Simulation summary

DFT (r2SCAN) predicts that Zn2As2O7 (P21/c, #14) has a calculated band gap of 2.9 eV.
hybrid DFT (HSE06) predicts that SrMg2As2 (P-3m1, #164) has a calculated band gap of 1.9 eV.
hybrid DFT (HSE06) predicts that thiospinel FeSc2S4 has a calculated band gap of 1.8 eV.
r2SCAN+rVV10 gives LiBiSe2 (C2/c, #15) a calculated band gap of 1.3 eV.
hybrid DFT (HSE06) predicts that La10Bi8O27 (P1) has a calculated band gap of 2.2 eV.
DD-r2SCANH with spin-orbit coupling predicts that Pb2ZnSi2O7 (Fddd, #70) has a calculated band gap of 5.4 eV.
hybrid DFT (HSE06) predicts that ZnH2 (I-42d, #122) has a calculated band gap of 4.6 eV.
DFT (r2SCAN) predicts that VSbO4 (I41/amd, #141) has a calculated band gap of 1.6 eV.
hybrid DFT (HSE06) gives ordered W0.5Mo0.5O3 (P-6, #174) a calculated band gap of 4.0 eV.
hybrid DFT (HSE06) predicts that Sm3Re2O9 (P-1, #2) (remark: 4f levels left out) has a calculated band gap of 1.1 eV.
DFT (r2SCAN) gives ordered Ta4Se0.5S0.5 (C2/m, #12) a calculated band gap of 0.0 eV.
r2SCAN+rVV10 predicts that PuS2 (P-3m1, #164) (remark: without spin-orbit coupling) has a calculated band gap of 0.7 eV.
DFT (r2SCAN) predicts that Be4PaN4 (P4/nbm) has a calculated band gap of 0.0 eV.
hybrid DFT (HSE06) gives Rb3ThSbO6 (R-3c, #167) a calculated band gap of 3.7 eV.
hybrid DFT (HSE06) predicts that scheelite-type BaWO4 (I41/a, #88) has a calculated band gap of 6.3 eV.
r2SCAN+U predicts that CuCoVO4 (Cmcm, #63) has a calculated band gap of 1.3 eV.
hybrid DFT (HSE06) gives MoTe (P63/m, #176) a calculated band gap of 0.3 eV.
r2SCAN+rVV10 gives Mg2SI2 (P-3c1, #165) a calculated band gap of 3.1 eV.
hybrid DFT (HSE06) predicts that Gd2Mn2O7 (P21) has a calculated band gap of 2.4 eV.
DFT (r2SCAN) predicts that Na2Ti2O5 (Ima2, #46) has a calculated band gap of 2.8 eV.
hybrid DFT (HSE06) predicts that CsAlS4 (P4/ncc, #130) has a calculated band gap of 3.1 eV.
hybrid DFT (HSE06) gives layered perovskite NaLaTiO4 a calculated band gap of 4.2 eV.
r2SCAN0 gives Ba7Ca16CuBr48 (Cm, #8) a calculated band gap of 2.6 eV.
hybrid DFT (HSE06) gives Cu2HgGeTeSe3 (Cm, #8) a calculated band gap of 0.5 eV.